Calculated properties

At the PBEsol level, monoclinic ZrSnSi2CGe3 [Cm, monoclinic] shows a density of states N(E) averaged over approximately E_F ± 0.2 eV of 0.257 states/eV per atom, an isotropic shear modulus μ (Hill approximation) of 39.06 GPa, a VRH Young's modulus of 100.9 GPa, a VRH Poisson's ratio of 0.292, a polycrystalline P-wave velocity of 5.045 km s⁻¹ and a v_t (polycrystal) of 2.736 km s⁻¹.
According to HISS+SOC, tetragonal TiPtRhZn [I-4m2, tetragonal] has a density of states N(E) averaged over approximately E_F ± 0.2 eV of 0.261 states/eV per atom and a ⟨v_F⟩ of 7.612 10⁵ m/s.
At the HSE06 level, rhombohedral Zr2Hf3Ir [R-3m, rhombohedral] shows a density of states N(E) averaged over approximately E_F ± 0.2 eV of 0.862 states/eV per atom.
At the LDA level, La2Y2PSbBi2 [P2/m] shows a density of states N(E) averaged over approximately E_F ± 0.2 eV of 0.164 states/eV per atom.
At the HISS+SOC level, tetragonal HfPdNi2Ge2 [P4mm, tetragonal] (+2% biaxial strain parallel to (001)) shows a density of states N(E) averaged over approximately E_F ± 0.2 eV of 0.570 states/eV per atom.
At the LAK level, hexagonal SrAg5 [P6/mmm, hexagonal] shows a density of states N(E) averaged over approximately E_F ± 0.2 eV of 0.416 states/eV per atom.
At the WC level, tetragonal CaPdCuGe2 [I-4m2, tetragonal] shows a density of states N(E) averaged over approximately E_F ± 0.2 eV of 0.460 states/eV per atom.
At the LDA level, trigonal Ga3AsSb2 [P3m1, trigonal] shows a density of states N(E) averaged over approximately E_F ± 0.2 eV of 0.035 states/eV per atom.
According to HSE12+SOC, NbIr5Al4 [P4/mmm] has a density of states N(E) averaged over approximately E_F ± 0.2 eV of 0.154 states/eV per atom.
According to HSE06, cubic HfGe [Fm-3m, cubic] has a density of states N(E) averaged over approximately E_F ± 0.2 eV of 0.192 states/eV per atom and a ⟨v_F⟩ of 6.533 10⁵ m/s.
At the PBEsol level, cubic ZrRuNiIn [F-43m, cubic] shows a density of states N(E) averaged over approximately E_F ± 0.2 eV of 0.736 states/eV per atom, a ⟨v_F⟩ of 3.595 10⁵ m/s, a ħω_p (directional average) of 4.408 eV and a direction-averaged resistivity scaling figure of merit (ρ_0λ) of 10.02 10⁻¹⁶ Ω m².
At the PBEsol level, hexagonal MnAu5 [P-62m, hexagonal] shows a density of states N(E) averaged over approximately E_F ± 0.2 eV of 0.435 states/eV per atom, a spin polarisation in the vicinity of the Fermi level of -30.87 % and a maximum spin magnetic moment on a single atom of 4.091 μB.
At the N12 level, Sc3GeTe2 [Immm] (on the lattice of Sc3SiTe2) shows a density of states N(E) averaged over approximately E_F ± 0.2 eV of 0.388 states/eV per atom.
According to LDA, tetragonal ScTaGa [P4/nmm, tetragonal] (remark: doubtful) has a density of states N(E) averaged over approximately E_F ± 0.2 eV of 0.649 states/eV per atom.
According to SCAN, monoclinic Be2Pb2BiSb3 [C2, monoclinic] has a density of states N(E) averaged over approximately E_F ± 0.2 eV of 0.141 states/eV per atom.
According to r2SCAN-L, tetragonal VNiGa2 [P4/mmm, tetragonal] has a density of states N(E) averaged over approximately E_F ± 0.2 eV of 0.540 states/eV per atom and a ⟨v_F⟩ of 3.453 10⁵ m/s.